DFT results

hexagonal Rh$_2$Li$_3$ (P6$_3$/mmc, No. 194) by a learned potential, on a structure that the potential relaxed and DFT didn't => volume after relaxation with a machine-learning interatomic potential instead of DFT 13.79 Å3/atom, E$_f$ (MLIP energy and geometry, not DFT-relaxed) -0.082 eV per atom, energy relative to competing phases from a machine-learning potential, on a geometry optimized with the potential but not with DFT 17 meV atom⁻¹